Simulation summary

According to MACE-MPA-0 (machine-learned potential), AlCo2Fe (space group P4/mmm) has an arithmetic mean of the Voigt and Reuss shear moduli of 108.0 GPa, a modulus of elasticity (Hill average) of 271.1 GPa, a C11 of 294.4 GPa, a C12 of 136.3 GPa, a C13 of 135.4 GPa and a C33 of 260.0 GPa.

According to PET-MAD-S 1.6+D3(BJ) (machine-learned potential), C6Hf2Si3Ti (space group Cm) has an arithmetic mean of the Voigt and Reuss shear moduli of 73.36 GPa, a modulus of elasticity (Hill average) of 195.2 GPa, a maximum phonon frequency at Γ (simulation cell) of 812.1 cm⁻¹, an enthalpy of mixing ΔH_mix from the R3m end members HfSiC2 and TiSiC2 of -7.752 meV atom⁻¹, a ν_VRH of 0.330 and a longitudinal sound speed in the polycrystalline material of 6.818 km s⁻¹.